DFT results

SrRhTeO6 (P-31c) | r2SCAN | mean on-site interatomic force constant (IFC) for Sr: 95 N/m | mean on-site interatomic force constant (IFC) for Rh: 586 N/m | mean on-site interatomic force constant (IFC) for Te: 657 N/m | mean on-site interatomic force constant (IFC) for O: 226 N/m
Ba2Ca2P2O (I4/mmm, tetragonal) | r²SCAN+rVV10 | mean on-site interatomic force constant (IFC) for Ba: 66 N/m | mean on-site interatomic force constant (IFC) for Ca: 106 N/m | mean on-site interatomic force constant (IFC) for P: 70 N/m | mean on-site interatomic force constant (IFC) for O: 115 N/m
alpha-quartz-type FePO4 (P3121, trigonal) | r²SCAN+U | mean on-site interatomic force constant (IFC) for Fe: 361 N/m | mean on-site interatomic force constant (IFC) for P: 982 N/m | mean on-site interatomic force constant (IFC) for O: 356 N/m
SrPd2Ge2 (I4/mmm, tetragonal) | r2SCAN | mean on-site interatomic force constant (IFC) for Sr: 68 N/m | mean on-site interatomic force constant (IFC) for Pd: 83 N/m | mean on-site interatomic force constant (IFC) for Ge: 111 N/m
IrCuAl2 (Cmme, orthorhombic) | r2SCAN | mean on-site interatomic force constant (IFC) for Ir: 204 N/m | mean on-site interatomic force constant (IFC) for Cu: 110 N/m | mean on-site interatomic force constant (IFC) for Al: 168 N/m
Sr3CoTi2O9 (P-3m1, trigonal) | r²SCAN+U | mean on-site interatomic force constant (IFC) for Sr: 108 N/m | mean on-site interatomic force constant (IFC) for Co: 459 N/m | mean on-site interatomic force constant (IFC) for Ti: 297 N/m | mean on-site interatomic force constant (IFC) for O: 176 N/m
V3Si2O8 (Pc, monoclinic) | r²SCAN+U | mean on-site interatomic force constant (IFC) for V: 291 N/m | mean on-site interatomic force constant (IFC) for Si: 654 N/m | mean on-site interatomic force constant (IFC) for O: 295 N/m
La2CoCrO6 (P21/c, monoclinic) | r²SCAN+U | mean on-site interatomic force constant (IFC) for La: 183 N/m | mean on-site interatomic force constant (IFC) for Co: 402 N/m | mean on-site interatomic force constant (IFC) for Cr: 352 N/m | mean on-site interatomic force constant (IFC) for O: 181 N/m
CuNbTe2 (P21/m) | r2SCAN | mean on-site interatomic force constant (IFC) for Cu: 81 N/m | mean on-site interatomic force constant (IFC) for Nb: 177 N/m | mean on-site interatomic force constant (IFC) for Te: 140 N/m
Ag2AlF5 (Immm, orthorhombic) | r2SCAN | mean on-site interatomic force constant (IFC) for Ag: 64 N/m | mean on-site interatomic force constant (IFC) for Al: 371 N/m | mean on-site interatomic force constant (IFC) for F: 131 N/m
K2V3O8 (P4bm, tetragonal) | r²SCAN+U | mean on-site interatomic force constant (IFC) for K: 29 N/m | mean on-site interatomic force constant (IFC) for V: 723 N/m | mean on-site interatomic force constant (IFC) for O: 254 N/m
Zr2FePtBi2 (I-42d, tetragonal) | r2SCAN | mean on-site interatomic force constant (IFC) for Zr: 165 N/m | mean on-site interatomic force constant (IFC) for Fe: 156 N/m | mean on-site interatomic force constant (IFC) for Pt: 171 N/m | mean on-site interatomic force constant (IFC) for Bi: 174 N/m
orthorhombic Sr2Ge (Pnma) | r2SCAN | mean on-site interatomic force constant (IFC) for Sr: 56 N/m | mean on-site interatomic force constant (IFC) for Ge: 59 N/m
WMo3Te4S4 (P-6m2, hexagonal) | r²SCAN+rVV10 | mean on-site interatomic force constant (IFC) for W: 347 N/m | mean on-site interatomic force constant (IFC) for Mo: 303 N/m | mean on-site interatomic force constant (IFC) for Te: 181 N/m | mean on-site interatomic force constant (IFC) for S: 185 N/m
LaAgOTe (P4/nmm) | r2SCAN | mean on-site interatomic force constant (IFC) for Ag: 40 N/m | mean on-site interatomic force constant (IFC) for La: 155 N/m | mean on-site interatomic force constant (IFC) for O: 115 N/m | mean on-site interatomic force constant (IFC) for Te: 83 N/m
CuNiFe4O8 (C2/m) | r²SCAN+U | mean on-site interatomic force constant (IFC) for Cu: 209 N/m | mean on-site interatomic force constant (IFC) for Ni: 210 N/m | mean on-site interatomic force constant (IFC) for Fe: 266 N/m | mean on-site interatomic force constant (IFC) for O: 200 N/m